Computed values

We ran HISS+SOC on a sheet of TiSnPtSe6 [P312] (2 layers) and found that its E_vac − E_CBM is 5.06 eV. We ran HSEsol on the (100) surface of BaSr2RhO5 [Immm] (3.8 Å film) (remark: doubtful: this k-mesh is coarse for a metal) and found that its E_vac − E_CBM is 2.13 eV. When rhombohedral ScKSe₂(11-20) surface [#166] (3.9 Å thick layer) is calculated with HSE, the E_vac − E_CBM is 2.35 eV. We ran EV93 on the (100) surface of Hg2ZnO3 [Cmc21] (5.3 Å film) and found that its E_vac − E_CBM is 3.08 eV. When orthorhombic Al₃Ga₂As₃Sb₂(010) surface [#44] (8.3 Å thick layer) is calculated with HSE, the E_vac − E_CBM is 3.90 eV. When a slab model of the (10-11) surface of ZrGe₂O₆ (slab thickness of about 12 Å, indexed in the ordered cell, O atoms nearest the surface replaced with Se) is calculated with GGA-PBEsol, the E_vac − E_CBM is 3.85 eV. When a 2D form of monoclinic SnMn₂S₆ [#12] (2 monolayers) is calculated with LDA, the E_vac − E_CBM is 6.20 eV. We ran r²SCAN on the (010) facet of orthorhombic SnO (tin monoxide) [#19] (8.2 Å thick layer) and found that its E_vac − E_CBM is 3.55 eV. In experiments on SnO (P4/nmm), the electron affinity is 3.8 eV (printed film about 4 nm thick, UPS).